DFT results

r2SCAN meta-GGA gives NaCuZrS3 (010) (Cmcm, No. 63) a γ_surf of 0.31 J m-2.
r2SCAN meta-GGA gives Cr3Si-type V3As (100) a γ_surf of 2.52 J m-2.
r2SCAN meta-GGA gives the (110) surface of AgCu2AsTe4 (I-42m) a γ_surf of 0.28 J m-2.
DFT (PBEsol) gives Sr3AgZn (101) (P2_1/m, No. 11) a γ_surf of 0.48 J m-2.
r2SCAN+U predicts that monoclinic Sr2MnMoO6 (011) has a γ_surf of 1.11 J m-2.
r2SCAN meta-GGA gives ZrAuGa (0001) (P-6m2, No. 187) a γ_surf of 1.67 J m-2.
r2SCAN meta-GGA gives AgAlSiTe4 (100) (I-4, No. 82) a γ_surf of 0.49 J m-2.
r2SCAN meta-GGA predicts that ThFe4Al8 (101) (I4/mmm, No. 139) has a γ_surf of 1.77 J m-2.
r2SCAN meta-GGA predicts that FeNi4 (101) (I4/m, No. 87) has a γ_surf of 2.59 J m-2.
r2SCAN meta-GGA predicts that TiNb4Mo3 (001) (P4/mmm, No. 123) has a γ_surf of 2.46 J m-2.
r2SCAN meta-GGA gives the (110) surface of tetragonal BaTiO3 (P4mm) a γ_surf of 1.15 J m-2.
r2SCAN meta-GGA gives the (101) surface of LaIrCu (Imma) (remark: perhaps lowered by a distortion) a γ_surf of 1.17 J m-2.